We ran r²SCAN+rVV10 on the ligand transfer F* + SiCl3(CH3) → Cl* + SiFCl2(CH3), which hands Cl to a top Si atom (originally bonded to 3 O and 1 F) on amorphous SiO2 with 4.1 F per nm² (1.45 nm² cell) (remark: one patch of a glass that a learned potential made; the surface is metastable, as it has a lower form) and found that its Bader charge of the reacting F atom at the transition state is -0.89 e and its Bader charge of the reacting Cl atom at the transition state is -0.74 e.

We ran r²SCAN+rVV10 on the ligand transfer F* + Al(C2H5)3 → C2H5* + AlF(C2H5)2, which hands C2H5 to a top Ga atom (originally bonded to 5 F) on (01-12) GaF3 at the fivefold site (2.01 nm^2 surface supercell) and found that its Bader charge of the reacting F atom at the transition state is -0.77 e, its Bader charge of the reacting Al atom at the transition state is 2.39 e and its Bader charge of the reacting C atom at the transition state is -0.80 e.